Simulation summary

compound	space group	method	average volume per atom [Å³/atom]
rhombohedral PbCdS2	R3m	GGA-PBE	31